Simulation summary

[PBEsol] Cd7ZnSeTe7 (Cm), Sb replacing Te (site 3 of 7), 1/21 substitution (remark: doubtful: the moment doesn't fit the electron count, so bands are partly filled on this k-mesh): net magnetic moment of the simulation cell (spin only) = 0.545 μ_B, highest spin moment of any atom = 0.091 μ_B
[PBEsol] LiTiNO (Pmmn), neutral Li antisite on the Ti site, 32-site supercell (remark: doubtful): net magnetic moment of the simulation cell (spin only) = 0.300 μ_B, highest spin moment of any atom = 0.043 μ_B
[PBEsol] ordered SrSe0.8Te0.2 (I4/m), Sb replacing Se, 1/16 substitution: net magnetic moment of the simulation cell (spin only) = 1 μ_B, highest spin moment of any atom = 0.435 μ_B
[HISS] In2S2Se, Sb replacing Se in a sheet, 11.1% Sb doping (remark: doubtful): net magnetic moment of the simulation cell (spin only) = 1 μ_B
[LAK] akimotoite (magnesium metasilicate), W replacing Si, 1/8 substitution: net magnetic moment of the simulation cell (spin only) = 2 μ_B, highest spin moment of any atom = 1.566 μ_B
[PBEsol+SOC] LiCu3TiTe4 (P-43m), Mn replacing Li, 1/4 substitution: net magnetic moment of the simulation cell (spin only) = 4 μ_B, highest spin moment of any atom = 3.746 μ_B, largest orbital moment magnitude on any atom = 0.080 μ_B
[PBEsol] LiNbO3-type zinc metatitanate, Mn replacing Ti, 1/8 substitution: net magnetic moment of the simulation cell (spin only) = 3 μ_B, highest spin moment of any atom = 2.461 μ_B
[LDA] CaFeTeO6 (P312), neutral interstitial O, 27-site supercell: net magnetic moment of the simulation cell (spin only) = 8.001 μ_B, highest spin moment of any atom = 1.790 μ_B
[r2SCAN] wolframite-type MgWO4 (P2/c), Rh substituting for W, 1 in 8: net magnetic moment of the simulation cell (spin only) = 3 μ_B, highest spin moment of any atom = 1.174 μ_B
[HSE06] wurtzite-stannite Cu2CdSiS4, Gd replacing Cd, 1/4 substitution (remark: doubtful): net magnetic moment of the simulation cell (spin only) = 7.75 μ_B, highest spin moment of any atom = 7.073 μ_B
[PBEsol+U] LiLuC2O6 (R-3), Ti replacing Lu, 1/4 substitution: net magnetic moment of the simulation cell (spin only) = 1 μ_B, highest spin moment of any atom = 0.940 μ_B
[PBEsol] Cs2RbFeF6 (Fm-3m), Cd replacing Fe, 1/4 substitution: net magnetic moment of the simulation cell (spin only) = 14 μ_B, highest spin moment of any atom = 3.747 μ_B
[TASK] CsAgO (I4/mmm), neutral vacancy on the Cs sublattice, 36-site supercell: net magnetic moment of the simulation cell (spin only) = 1 μ_B, highest spin moment of any atom = 0.106 μ_B
[r2SCAN] Mg3Zn5S5Te3 (P3m1), neutral vacancy on the Zn sublattice (site 3 of 5), 48-site supercell (remark: doubtful: the moment doesn't fit the electron count, so bands are partly filled on this k-mesh): net magnetic moment of the simulation cell (spin only) = 0.878 μ_B, highest spin moment of any atom = 0.216 μ_B
[PBEsol] ordered Mg0.25Zn0.75O (Pm), N replacing O (site 4 of 4), 6.25% N doping: net magnetic moment of the simulation cell (spin only) = 0.999 μ_B, highest spin moment of any atom = 0.324 μ_B
[PBEsol] ScNiAlO4 (Imma), neutral vacancy on the Al sublattice, 28-site supercell (remark: not the ground state): net magnetic moment of the simulation cell (spin only) = 5 μ_B, highest spin moment of any atom = 0.981 μ_B
[LDA] beta-InSe (P63/mmc), W substituting for In, 1 in 16 (remark: doubtful: the moment doesn't fit the electron count, so bands are partly filled on this k-mesh): net magnetic moment of the simulation cell (spin only) = 0.576 μ_B, highest spin moment of any atom = 0.437 μ_B
[EV93] palmierite-type strontium orthovanadate, Br replacing O (2-fold site), 1/16 substitution: net magnetic moment of the simulation cell (spin only) = 1.002 μ_B, highest spin moment of any atom = 0.895 μ_B
[DD-RSH-CAM] CsAuCdSe2 (C2/m), neutral vacancy on the Cd sublattice, 30-site supercell (remark: doubtful): net magnetic moment of the simulation cell (spin only) = 2 μ_B
[PBEsol] Ba2HfS4 (P2_1/m), neutral Hf antisite on the Ba site (6-fold site), 28-site supercell (remark: doubtful: the moment doesn't fit the electron count, so bands are partly filled on this k-mesh): net magnetic moment of the simulation cell (spin only) = 1.667 μ_B, highest spin moment of any atom = 0.456 μ_B
[HSE06] Sc2CrIr5B2 (P4/mbm), Ga replacing B, 1/8 substitution: net magnetic moment of the simulation cell (spin only) = 11.51 μ_B, highest spin moment of any atom = 3.056 μ_B
[r2SCAN] NiC2O4 (nickel oxalate) (P2_1/c), neutral vacancy on the Ni sublattice, 28-site supercell (remark: not the ground state): net magnetic moment of the simulation cell (spin only) = 4 μ_B, highest spin moment of any atom = 1.427 μ_B
[r2SCAN+rVV10] triclinic silver dimolybdate, Hg replacing Ag (5-fold site), 1/8 substitution (remark: doubtful): net magnetic moment of the simulation cell (spin only) = 1 μ_B
[CAM-B3LYP] Sr4IrO6 (R-3c), Sn replacing Ir, 1/4 substitution: net magnetic moment of the simulation cell (spin only) = 3 μ_B
[LDA] CrI3 (chromium triiodide) (P-31m), neutral H in an interstitial position, 24-site supercell: net magnetic moment of the simulation cell (spin only) = 19 μ_B, highest spin moment of any atom = 2.962 μ_B
[r2SCAN] weberite Na2NiCrF7, neutral vacancy on the F sublattice (next to 1 Cr), 44-site supercell (remark: not the ground state): net magnetic moment of the simulation cell (spin only) = 21 μ_B, highest spin moment of any atom = 3.137 μ_B
[r2SCAN+rVV10] AgNCO (P2_1/m), Pb replacing Ag, 1/8 substitution: net magnetic moment of the simulation cell (spin only) = 1 μ_B, highest spin moment of any atom = 0.180 μ_B
[PBEsol] B20 cobalt monosilicide, Be replacing Si, 25% Be doping (remark: doubtful: the moment doesn't fit the electron count, so bands are partly filled on this k-mesh): net magnetic moment of the simulation cell (spin only) = 1.759 μ_B, highest spin moment of any atom = 0.482 μ_B
[r2SCAN] HfZr2TiO8 (C2/m), H replacing O (next to 1 Hf and 2 Zr), 1/24 substitution: net magnetic moment of the simulation cell (spin only) = 1 μ_B, highest spin moment of any atom = 0.697 μ_B
[HSE06] NpOSe (P4/nmm), As replacing Se, 1/8 substitution: net magnetic moment of the simulation cell (spin only) = 23.25 μ_B, highest spin moment of any atom = 2.845 μ_B
[HSE06] InCoTiS3 (P21/m), neutral Co vacancy, 36-atom cell: net magnetic moment of the simulation cell (spin only) = 11 μ_B, highest spin moment of any atom = 2.176 μ_B
[r2SCAN] RbScSe2O6 (P6_3mc), Cl replacing O (4-fold site), 1/24 substitution: net magnetic moment of the simulation cell (spin only) = 1 μ_B, highest spin moment of any atom = 0.179 μ_B